Calculated properties

## amorphous oxide with a metal composition of In:Ga:Zn = 3:1:2, O atom (bonded to 4 In; 3.58 Å from the defect) at interstitial H (charge -1; as a hydroxyl; nearest metals Zn at 2.3 Å, Zn at 2.5 Å, In at 2.6 Å, In at 2.6 Å and In at 2.9 Å)
LAK on r2SCAN geometries results
remark: such values missed their lab check; a learned potential made the glass; it may ionize in a larger cell; metals trap two of the electrons, and in HSE06 such forms are almost never as stable as charge +1
¹⁷O C_Q: 2.73 MHz

## amorphous oxide with a metal composition of In:Ga:Zn = 10:1:1, O atom (bonded to 3 In; 2.78 Å from the defect) at interstitial H (charge -1; as H on metal; nearest metals In at 1.8 Å, In at 1.8 Å, In at 3.2 Å, In at 3.3 Å and In at 3.5 Å)
HSE06 on r2SCAN geometries results
remark: such values missed their lab check; a learned potential made the glass; usually not the lowest form at this charge; includes a lasting rearrangement of the glass
¹⁷O C_Q: 3.72 MHz

## low-density a-InGaZnO4 (ρ = 5.24 g/cm³), O atom (bonded to 1 Ga and 2 Zn; to 1 In, 1 Ga and 2 Zn without the defect; 2.41 Å from the defect) at interstitial H (charge -1; as a hydroxyl; nearest metals Ga at 2.4 Å, Zn at 2.5 Å, Ga at 3.1 Å, Ga at 3.6 Å and Zn at 3.6 Å)
HSE06 on r2SCAN geometries results
remark: such values missed their lab check; a learned potential made the glass; it may ionize in a larger cell; metals trap two of the electrons, and in HSE06 such forms are almost never as stable as charge +1; includes a lasting rearrangement of the glass; the sign means little, as η is near 1
¹⁷O C_Q: -5.12 MHz

## amorphous oxide of In and Zn in the atomic ratio 1:5, O atom (bonded to 4 Zn; 3.90 Å from the defect) at an O vacancy (charge +2; the missing O was bonded to 4 Zn; nearest metals Zn at 1.7 Å, Zn at 2.1 Å, Zn at 2.9 Å, Zn at 2.9 Å and Zn at 3.0 Å)
r²SCAN results
remark: such values missed their lab check; a learned potential made the glass
¹⁷O C_Q: 1.95 MHz
quadrupolar asymmetry: 0.76